Simulation summary

Calculations on Ru(PF3)5 on NH-precovered Ru(0001) (5.7 NH/nm²) (1.59 nm² cell) with r²SCAN+rVV10//rev-vdW-DF2 (remark: the same calculation in rev-vdW-DF2 missed its lab check on clean surfaces) yield an adsorption energy (negative if bound) of -0.81 eV and a change in adsorption energy from the clean surface (positive if weaker) of -0.02 eV.